formula, space group, system, method, remark, result
(CH3)2NNH2 on Cp-precovered Mo(110) (2.3 Cp/nm²), -, simulation cell of 1.75 nm² in the surface plane, rev-vdW-DF2, this method missed its lab check on clean surfaces; the clean surface's cell may differ in width, weakening of adsorption relative to the clean surface (positive if weaker) 0.67 eV
hydrogenated amorphous silicon carbon nitride (SiCN:H) with 21 at.% H (model composition Si46N32C26H28), -, "reaction Si-N + HCl → Si-Cl + H-N of one molecule with one Si-N bond, attack at Si bearing 2 N and 2 C, one 1.73 Å bond chosen as representative, leaving N attached to 3 Si with its other bonds 121° and 122° from it", PBE0-D3(BJ) on r²SCAN+rVV10 geometries, the glass is a bond-switching model; this glass's gap and easiest reactions may be those of defects, calculated E_LUMO − E_HOMO at Γ for the starting cell without the molecule 4.64 eV; calculated Eg(Γ) of the cell in the reactant complex 4.62 eV
zinc-blende ZnS, F-43m, "P at the S position, net spin moment: 1 μB for charge 0, 0 μB for charge -1", r²SCAN + one-dimensional multiphonon theory with HSE06 coupling, "from an extrapolated curve; other routes probably dominate; near or past the s-wave limit, so it only shows fast capture; such values missed their lab check badly, and real capture can be far faster", "hole-capture cross section of the -1 charge state at room temperature, direct multiphonon process 1.2e-13 cm²"
Si3N4/GaN structure with polar interfaces, -, N atom (bonded to 4 Ga at 1.92 to 1.97 Å; 3.2 Å from the defect's centre; 6.0 Å into the GaN from the interface at the N face (000-1) of GaN) at an N vacancy (charge +1; 6.0 Å into the GaN from the interface at the N face (000-1) of GaN) in a stack, HSE06 ΔSCF, atoms' shifts narrowly missed their lab check; one small model of the interface, N 1s binding energy shift referenced to the average in the interior of defect-free GaN 0.44 eV
protonolysis reaction MoF6 + CH3C(O)OH → Mo(CH3C(O)O)F5 + HF in the gas phase, -, -, ωB97M-V//ωB97X-D3(BJ), this method missed its lab check on activation energies; the saddle lies below the separated products, H(TS) − H(separated reactants) at 298 K on the singlet (S = 0) surface 32.5 kJ mol⁻¹
Co_4 cluster on α-cristobalite SiO2(101) (4.9 NH2/nm²), -, "adsorption only, no surface reaction", HSE06+D3(BJ)//r²SCAN+rVV10, "the same calculation in r2SCAN+rVV10 missed its lab check; may include a change of the surface itself; rests on an intact structure that is metastable against reacting with the surface; the surface is metastable, as it has a lower form; the flat form isn't level", relative energy of the upright or heaped isomer with respect to the flat-lying isomer -1.13 eV
amorphous In-Zn mixed oxide with a molar In-to-Zn ratio of 1:5, -, "Zn atom (bonded to 5 O; 3.75 Å from the defect) at an O vacancy (charge 0; the missing O was bonded to 1 In and 3 Zn; nearest metals Zn at 1.7 Å, Zn at 1.9 Å, Zn at 2.0 Å, In at 2.6 Å and Zn at 3.1 Å)", r²SCAN, such values missed their lab check; a learned potential made the glass; it may ionize in a larger cell, ⁶⁷Zn C_Q -21.0 MHz; asymmetry ηQ of the quadrupole coupling tensor 0.37
amorphous Ga-Zn mixed oxide with a molar Ga-to-Zn ratio of 1:2, -, "H atom (neighbours Zn at 1.62 Å (which has 2 O), Zn at 1.69 Å (3 O); nearest O at 2.67 and 2.75 Å) at an O vacancy holding one H (charge 0; as H on metal; the missing O was bonded to 1 Ga and 2 Zn; nearest metals Zn at 1.2 Å, Ga at 1.7 Å, Zn at 2.5 Å, Zn at 3.3 Å and Ga at 3.4 Å)", HSE06 on r²SCAN geometries, a learned potential made the glass; it may ionize in a larger cell; this form is never the stable one in HSE06, s-orbital spin population in the atom's PAW sphere 0.051 electrons
"HfO2(-111) (monoclinic, fluorinated, F coverage 18.3 nm⁻²)", -, "surface F atom (bonded to 2 Hf, and to Zr of the adsorbate; 0.8 Å below the adsorbate-free surface's top heavy atom) beside intact adsorbed ZrCl4, 0.76 nm⁻² coverage", HSE06 ΔSCF on r²SCAN+rVV10 geometries, "its lab check passed, but had no case like this; the surface is metastable, as it has a lower form; partly dissociated, with a bond stretched by over 18%", "F 1s binding energy (referenced to the vacuum level of the adsorbate-free surface, calibrated to one measured line) 692.62 eV"
Co1 Fe1, Pm-3m, "under (112)[-1-11] shear, all other stress components relaxed", GGA-PBEsol, this method missed its lab check, theoretical strength in shear τth (first local maximum of the Cauchy stress) 6.63 GPa; normalized ideal shear strength τ_max/G 0.092
the gas-phase silylation IrCl3 + SiHCl3 → Ir(SiCl3)Cl2 + HCl, -, -, ωB97X-D3(BJ), -, length of the newly formed Ir–Si bond in the first product 2.30 angstrom; MBO(Ir–Si) for the new bond in the first product 1.03; Hirshfeld charge of Ir in the first product 0.18 e; H–Cl internuclear separation for the new bond in the second-listed product 1.28 angstrom; MBO of the newly formed H–Cl bond in product 2 0.99
Nb adatom on a free-standing 1H-WSe2 monolayer with a nearest-neighbour Se divacancy in the top layer, -, -, RPBE on r²SCAN+rVV10 geometries, the same calculation in r2SCAN+rVV10 missed its lab check, depth of the deepest binding site below the free-atom energy (positive if bound) 5.31 eV; energy at the most stable site relative to an adatom on the pristine sheet -4.09 eV
the Mo vacancy on Si-terminated C11b MoSi2(101), -, "ideal cut, lowest-energy termination", GGA-PBEsol, not checked against measurements; its lowest form is Si vacancy plus Si on Mo's site; may depend on the cell's size; this ideal face wouldn't be stable in equilibrium; may not be converged with the cell's size, "effective formation energy E_f,eff at T = 300 °C, referenced to the stoichiometric bulk 0.85 eV"
Si32P4O74 model of phosphosilicate glass with one phosphorus atom per eight silicon atoms, -, "reaction Si-O + H2S → Si-SH + H-O of one molecule with one Si-O bond, one bond selected for low ETS, r = 1.62 Å, CN(attacked Si) = 4 O, CN(leaving O) = 2 Si, θ(Si–O–Si) = 132°", transition-state theory on r²SCAN+rVV10, not checked against measurements; the glass is a bond-switching model; may be several orders of magnitude too high; no tunnelling or back reaction, "decadic logarithm of the rate coefficient in s⁻¹ for a molecule in the site neighbouring the bond at 25 °C -9.5; log₁₀ k_eff (effective rate per bond in s⁻¹, equilibrium with 1 bar gas, 25 °C) -15.0"
beta-Si3N4, -, "Rh at the Si position, charge -2, spin 3/2, about Cs symmetry, nucleus: N with 3 Si at 1.70 to 1.75 Å, 4.53 Å from the atom with the most spin, mean of 2 alike", DD-PBE0 on HSE06 geometries, -, isotropic part of the nitrogen-14 hyperfine tensor 1.32 MHz; ¹⁴N anisotropic hyperfine constant b (A∥ = a + 2b) 0.14 MHz; ¹⁴N quadrupole coupling constant e²qQ/h -2.05 MHz; site spin magnetisation (Voronoi-cell integration) 0.006 electrons
Ti2AlN, P63/mmc, Pd migration by the interstitial mechanism, r²SCAN, not checked against measurements, "migration barrier within the (001) plane 0.37 eV; upper bound on the barrier to 3D long-range migration, Em 9.35 eV; dissolution energy of Pd at the rate-limiting saddle point (reference: bulk palladium) 1.10 eV"
the gas-phase oxidative addition Ru(cod)(CO)2 + Si2H6 → Ru(SiH3)2(cod)(CO)2, -, "cod: 1,5-cyclooctadiene", ωB97X-D3(BJ), -, q_Hirshfeld(Ru) in the first reactant 0.24 e; bond length r(Si–Si) for the reacting bond of reactant 2 2.33 angstrom; bond order (Mayer) of the second reactant's Si-Si bond involved in the reaction 0.95; reaction-site Si charge in the second reactant from Hirshfeld population analysis 0.2 e
"ZnSe:Br (F-43m, [Br] = 1.4×10²¹ cm⁻³, 6.25% of the Se sublattice)", -, "neutral dopants in a periodic supercell, undoped r2SCAN lattice parameters, without SOC", LAK on r²SCAN geometries, not checked against measurements, "ΔEV on doping (host-core aligned) -0.113 eV; spectral weight PKm(k) of the valence band edge state 95 %; Br contribution to the valence band maximum 1.6 %; shift of the conduction band minimum on doping, referenced to the host atomic cores -0.119 eV; CBM spectral weight 99 %; Br character at the bottom of the conduction band 2.3 %"
product complex of the gas-phase protolysis Mo(N(CH3)2)4 + (CH3)2NNH2 → Mo(CH3N(CH3)NH)(N(CH3)2)3 + HN(CH3)2, -, S = 0, PBE0-D3(BJ)//ωB97X-D3(BJ), not checked against measurements, ΔH_298 with respect to the isolated reactants -45.6 kJ mol⁻¹
N in place of O with additional H near the interface of amorphous SiO2 atop amorphous InGaZnO4 in model 2, -, "d_int = 6.4 Å (in a-InGaZnO4, from interface #1)", TASK, one site in one model; one charge is only metastable; the glass itself may hold the carrier; its depth differs with its charge; the same calculation in HSE06 missed its lab check, "ε(+1/0) − E_VBM, a-InGaZnO4 -0.12 eV"
In2O3 (amorphous), -, "In atom (bonded to 6 O; 3.04 Å from the defect) at an O vacancy holding one H (charge +1; as H on metal; the missing O was bonded to 4 In; nearest metals In at 2.3 Å, In at 2.4 Å, In at 2.5 Å, In at 2.5 Å and In at 3.0 Å)", r²SCAN, "such values missed their lab check, which had only other elements; a learned potential made the glass; the sign means little, as η is near 1", indium-115 quadrupolar coupling C_Q 174 MHz; asymmetry ηQ of the quadrupole coupling tensor 0.98
Ga2O3 (amorphous), -, "Ga atom (with a share of the trapped electrons; neighbours O at 1.88, 1.94 and 1.94 Å; nearest metal Ga at 2.41 Å; 3.41 Å from the defect) at interstitial H (charge -1; as a hydroxyl; nearest metals Ga at 2.4 Å, Ga at 2.5 Å, Ga at 2.7 Å, Ga at 3.3 Å and Ga at 3.3 Å)", r²SCAN, such values missed their lab check; a learned potential made the glass; metals trap two of the electrons; includes a lasting rearrangement of the glass, ⁷¹Ga QCC (C_Q) 26.1 MHz; asymmetry ηQ of the quadrupole coupling tensor 0.76
Al2 Cu1, I4/mcm, "zinc atoms randomly occupying aluminum lattice sites, 11.9 defects per 100 lattice sites, i.e. 18% of the Al sublattice, static lattice, directionally averaged", PBEsol + Kubo-Greenwood, -, electrical resistivity in the T → 0 limit 6.1 uOhm cm; ratio of residual resistivity ρ0 to defect content 0.51 μΩ cm per % of sites
F interstitial near the amorphous HfO2/amorphous In3GaZn2O8 interface, -, "within amorphous HfO2, 0.6 Å off interface 2, attached to 1 Hf in charge state q = +1, to 2 Hf in charge state q = -1", TASK, one site in one model; shallow levels aren't counted; includes a wider rearrangement of the stack, "thermodynamically stable charge state with EF at the valence band maximum of amorphous In3GaZn2O8 1 e; q(EF = E_CBM), a-In3GaZn2O8 -1 e"